DFT results

Calculations on CaW2O6 [Pnma] with r²SCANh (remark: the magnetic order is undecided) yield a magnetic moment per atom of 0.12 Bohr magnetons per atom.
With phonons alone in PBEsol, with the spins held in order, at 300 K, we obtain for Mn3Pd3Au2 [Cmmm] a phonon-limited electron MFP at 300 K of 37.4 nm and a ρph(300 K) of 11.34 μΩ·cm.
With Boltzmann equation in r²SCAN, we obtain for Cd2GeSiAs4 [I-4] a ratio of coherence conductivity κc to total lattice thermal conductivity κL at 300 K (BTE with the r2SCAN functional) of 1.00 %, a κph anisotropy ratio (max/min, 300 K, r2SCAN-BTE) of 1.08, a minimum principal component of κph(300 K) from the BTE at the r²SCAN level of 6.66 W/m-K, a mean fractional phonon linewidth at T = 300 K from r²SCAN Boltzmann transport calculations of 1.20 % and an average lattice thermal conductivity at 300 K (r2SCAN) of 7 W/m-K.
With Boltzmann equation in r²SCAN, we obtain for CuRh(SO4)2 [C2/m] (remark: relaxed again to a c axis 12% shorter than its try's) a ratio of coherence conductivity κc to total lattice thermal conductivity κL at 300 K (BTE with the r2SCAN functional) of 18.65 %, a κph anisotropy ratio (max/min, 300 K, r2SCAN-BTE) of 2.86, a minimum principal component of κph(300 K) from the BTE at the r²SCAN level of 0.90 W/m-K, a mean fractional phonon linewidth at T = 300 K from r²SCAN Boltzmann transport calculations of 6.30 % and an average lattice thermal conductivity at 300 K (r2SCAN) of 1.94 W/m-K.